crystal & system & method & remark & C_Q (e²qQ/h) of ¹¹⁵In [MHz] & quadrupolar asymmetry \\
\hline
amorphous InGaZnO$_{4}$ with a low mass density of 5.24 g cm⁻³ & In atom (bonded to 5 O at 2.09 to 2.20 Å), pristine, quenched model 5 & r²SCAN & such values missed their lab check, which had only other elements; a learned potential made the glass & -223 & 0.62 \\